{"formula": "LiScS2", "sg": "I41/amd", "xc": "r²SCANh", "magnetic moment per atom [μB/atom]": 0.00}